Simulation summary

HSE06 run on tetragonal TiNiSi4 (P4/mmm) (remark: doubtful: it includes the strain energy of another functional's geometry) finished: formation enthalpy = -0.4 eV per atom